Simulation summary

Crystal & Case & Theory & Remark & Reaction energy from the separated reactants to the adsorbed products, with the surface annealed [eV] \\
\hline
bare amorphous HfO2 & reaction HfCp(NMe2)3 → Hf(C5H5)(NMe2)2* + NMe2* (HfCp(NMe2)3 = (cyclopentadienyl)tris(dimethylamido)hafnium), 1.19 nm² cell & rev-vdW-DF2//r2SCAN+rVV10 & not checked against measurements; one patch of a glass that a learned potential made & -3.53 \\